Computed values

At the r²SCAN+rVV10 level, Na4W11Si18 (P4/nmm) shows a net magnetization of 0.0 μ_B/atom.